Computed values

r2SCAN run on melt-quenched amorphous InGaZnO4 (quench rate 3 K/ps), Ga atom (bonded to 5 O; 3.92 Å from the defect) (the lower in coupling of 2 such) at interstitial H (charge -1; as H on metal; nearest metals Ga at 1.7 Å, Zn at 1.9 Å, Ga at 2.4 Å, Ga at 2.6 Å and Ga at 3.2 Å) (remark: such values missed their lab check; a learned potential made the glass; usually not the lowest form at this charge) finished: ⁷¹Ga quadrupolar coupling constant C_Q = -22.5 MHz, electric field gradient asymmetry parameter = 0.55